formula & symmetry & system & functional & remark & result & expt. \\
\hline
monoclinic intermetallic Pt$_2$AuCu$_2$ & No. 12 & - & EAM (force field) & - & G$_H$ 52.08 GPa; modulus of elasticity (Hill average) 143.8 GPa; maximum zone-centre vibrational frequency of the computational cell 201.2 cm-1; ν (Hill average) 0.381; longitudinal acoustic velocity (polycrystalline average) 3.958 km/s; polycrystalline transverse sound velocity 1.735 km/s & - \\
triclinic IrGeSe$_4$ & No. 2 & - & LAK & - & theoretical bandgap energy 0.00 eV & - \\
hexagonal intermetallic PrAuSn & No. 186 & - & HSEsol & - & magnetic moment per atom 0.67 Bohr magnetons per atom & - \\
orthorhombic K$_2$TeS$_2$ & No. 36 & - & PET-OMat-S (machine-learned potential) & without LO-TO splitting & highest optical phonon frequency at Γ 323 cm-1 & - \\
rhombohedral MgSc$_2$SiO$_6$ & No. 146 & - & HSE & - & theoretical bandgap energy 6.57 eV & - \\
trigonal ZrSnSe$_2$Te$_2$ & No. 156 & lattice fixed to that of ZrTiSe$_2$Te$_2$ & vdW-DF2 & - & density of electronic states g(E) within roughly 0.2 eV on either side of the Fermi level 0.402 states/eV per atom & - \\
orthorhombic lead zinc sulfide PbZnS$_2$ & No. 31 & at a pressure of 1 GPa & HSE & - & theoretical min. direct gap 1.686 eV & - \\
tetragonal intermetallic W$_3$Rh$_2$Pt & No. 123 & - & HSE & - & E$_f$ -0.22 eV/atom & - \\
In2AlGaP2Sb2 & Cm & - & r²SCAN & - & density 4.827 g/cc; mean nearest-neighbour distance 2.505 angstrom; unit-cell parameter a 14.16 angstrom; b-axis length 4.238 angstrom; unit-cell parameter c 7.355 angstrom; angle β between the conventional lattice vectors a and c 100.0 degrees & - \\
hexagonal lithium oxide LiO & No. 189 & uniaxial strain ε = +3% along [1-100] & PET-OMAD-S (machine-learned potential) & - & direction-averaged lattice contribution to the thermal conductivity at 300 K 5.135 W/m-K; lattice thermal conductivity κ$_⊥$ (normal to c) at 300 K 4.088 W/m-K; lattice thermal conductivity in the c direction at 300 K 7.230 W/m-K; isotopically pure lattice thermal conductivity κ$_{pure}$ at 300 K, averaged over x, y and z 5.150 W/m-K & - \\
monoclinic K$_3$NaH$_2$O$_2$Cl$_2$ & No. 6 & - & HSE06+BSE & - & lowest direct exciton binding energy 1.254 eV; excitation energy of the lowest-lying bright excitonic state 4.177 eV; BSE refractive index at 589 nm 1.687 & - \\
LiAgZnBr₄ & I-4 & - & GGA-PBEsol & - & electron effective mass m* 0.31 m0 & - \\
rhombohedral B$_6$P & No. 166 & - & GGA-PBEsol & - & V/N 8.7 Å³/atom & - \\
rhombohedral intermetallic Cu$_3$Pt & No. 166 & - & r²SCAN & - & theoretical bandgap energy 0.00 eV & Cu3Pt (disordered fcc (A1), Fm-3m): band gap 0 eV (metallic, no gap) \\
HgScAu2Si2 & P-6m2 & - & OFR2 & - & V/N 18.2 Å³/atom & - \\
orthorhombic Al$_3$BP$_3$Sb & No. 38 & - & AM05 & - & hole conductivity effective mass (directional harmonic mean) 0.290 m0 & - \\
tetragonal MgLa$_2$SiO$_6$ & No. 87 & -1.2% isotropic strain within the (001) plane & mBEEF & - & V/N 10.9 Å³/atom & - \\
hexagonal intermetallic MgNi$_2$Ga & No. 194 & - & PET-OMat-S (machine-learned potential) & - & V/N 14.2 Å³/atom & - \\
Pb4SnTe5 & C2/m & - & PET-MAD-S 1.6 (machine-learned potential) & - & lowest ω$_{opt}$(Γ) (< 0 if imaginary) 28.83 cm-1 & - \\
Pb2ZnO2Br2 & C2/m & - & HSE & - & theoretical bandgap energy 3.20 eV & - \\
delafossite CuAlO$_2$ & No. 166 & [0001] axis strained by +2%, remaining dimensions unchanged & DFT-LDA & - & theoretical bandgap energy 1.72 eV & - \\
HfWTiN3 & P-3m1 & - & r²SCAN & - & E$_f$ -1.21 eV/atom & - \\
orthorhombic cesium silver tantalum selenide Cs$_2$AgTaSe$_4$ & No. 70 & - & DD-r2SCANH+SOC & - & theoretical bandgap energy 3.62 eV & - \\
rutile SnO2 & P42/mnm & -1% biaxial strain in the (110) plane & PET-OMat-S+D3(BJ) (machine-learned potential) & - & direction-averaged lattice contribution to the thermal conductivity at 300 K 40.39 W/m-K; lattice thermal conductivity κ$_⊥$ (normal to c) at 300 K 33.41 W/m-K; lattice thermal conductivity in the c direction at 300 K 54.36 W/m-K; isotopically pure lattice thermal conductivity κ$_{pure}$ at 300 K, averaged over x, y and z 42.74 W/m-K & unstrained SnO2 (P42/mnm): thermal conductivity 0.295 W/(cm K) (ceramic, 338.2 K, 98 wt% SnO2, bulk density 6.5 g/cm3); unstrained SnO2 (rutile, P42/mnm): thermal conductivity 55 W/(m K) (in the basal plane); unstrained SnO2 (tetragonal, P42/mnm): thermal conductivity 51.4 W/(m K) (single crystal, along c, 298 K, laser flash) \\